Computed values

## Al₅AgCu₄ (P4/mmm, No. 123)
AM05 results
density of states within about 0.2 eV of the Fermi level: 0.320 states/eV per atom

## Al₃Ni₂Co₃Ti₂ (P4mm, No. 99), at a pressure of 6 GPa
DFT-PBEsol results
density of states within about 0.2 eV of the Fermi level: 0.764 states/eV per atom

## PdCsO₆I (P312, No. 149)
PBEsol+DMFT results
largest lasting moment of a d shell in the paramagnet: 0.035 μB
largest instantaneous moment of a d shell: 1.112 μB

## GaRh₂YGe (P4/nmm, No. 129), lattice parameters set to YRh₂GaSi values
MVS results
density of states within about 0.2 eV of the Fermi level: 0.583 states/eV per atom

## Ga₂GdSb (P4/mmm, No. 123)
DFT-PBEsol results
remark: doubtful
mean Fermi velocity: 5.655 10⁵ m/s

## HfSnS₂Se₂, nanosheet
DFT-PBEsol results
mean distance to the nearest neighbour: 2.589 Å
height between the outermost atoms: 3.264 Å
lattice constant a: 3.651 Å
lattice constant b: 6.456 Å
mean distance from the Hf site to its 6 nearest neighbours: 2.621 Å

## PtZrS₄ (P2/m, No. 10)
GW (G0W0@r2SCAN) results
calculated band gap: 1.61 eV

## NbSnS4 (P2/m)
r2SCAN+D3(BJ) results
energy of formation: -0.86 eV/atom

## InSiO₃ (P3̄1m, No. 162)
mBJ results
hole mass (harmonic mean over directions): 1.294 m_e

## Rh₃CoSb₄P₄ (P1, No. 1)
DFT-PBEsol results
mean electron mass: 0.65 m_e

## MoLa₂O₆ (I4̄2m, No. 121)
DFT-r2SCAN results
median energy of the optical transitions: 8.223 eV

## Sn₂MgP₂ (R3̄m, No. 166)
DFT-HSE06 results
volume: 22.3 Å³/atom